Computed values

According to PBE0-D3(BJ)/SMD//B3LYP-D4 with no outer waters and a literature proton hydration energy, the dissociation of aqueous [Cr(C3H3O4)(H2O)4]²⁺ into [Cr(C3H2O4)(H2O)4]⁺ and H⁺ (ligand, in any protonation state: malonate) (remark: the same calculation in ωB97M-V/SMD missed its lab check; the method's mean absolute error on like measurements is 4.1 log units) has a pKa at 25 °C of -5.1. According to ωB97M-V/SMD//B3LYP-D4 with 12 explicit outer waters, [Mg(C3H3O4)(H2O)4]⁺(aq) = [Mg(C3H2O4)(H2O)4](aq) + H⁺(aq) (ligand, in any protonation state: malonate) (remark: this method missed its lab check; the method's mean absolute error on like measurements is 1.6 log units) has a pKa at 25 °C of 5.4 and a standard Gibbs energy of reaction at 25 °C of 30.8 kJ/mol. At the PBE0-D3(BJ)/SMD//B3LYP-D4 with no outer waters and a literature proton hydration energy level, the acid ionization of [In(C3H4N2)2(H2O)4]³⁺ in water to H⁺ and the conjugate base [In(C3H4N2)2(OH)(H2O)3]²⁺ (ligand, in any protonation state: imidazole) (remark: the same calculation in ωB97M-V/SMD missed its lab check; the method's mean absolute error on like measurements is 4.1 log units) shows a pKa at 25 °C of 1.4. At the r2SCAN-D4/SMD//B3LYP-D4 with 12 explicit outer waters level, [Y(C3H2O4)(H2O)5]⁺(aq) = [Y(C3H2O4)(OH)(H2O)4](aq) + H⁺(aq) (ligand, in any protonation state: malonate) (remark: the same calculation in ωB97M-V/SMD missed its lab check; the method's mean absolute error on like measurements is 2.6 log units) shows a pKa at 25 °C of 7.2.